Simulation summary

InN [P63mc], partial dislocation with Burgers vector a/3⟨1-100⟩ + c/2⟨0001⟩, partial with b = 1/6⟨2-203⟩ bounding a (0001) stacking fault, ξ ∥ ⟨11-20⟩, lowest-energy core of those found, dipole supercell with cores 15 Å apart / r2SCAN (remark: not checked against measurements) / minimum Voronoi atomic volume deviation from the bulk value in the N dislocation core: -16.2 % / max. ΔV/V_bulk of the atomic Voronoi cells at the N core: 9.5 %
InAs [F-43m], 30° Shockley partials, Burgers vector 1/6⟨112⟩, line along ⟨110⟩, glide plane (111), core structure: glide set, with its core atoms paired along the line, dipole array with cores 21 Å apart / r2SCAN (remark: not checked against measurements) / minimum Voronoi atomic volume deviation from the bulk value in the In dislocation core: -4.1 % / max. ΔV/V_bulk of the atomic Voronoi cells at the In core: 7.9 %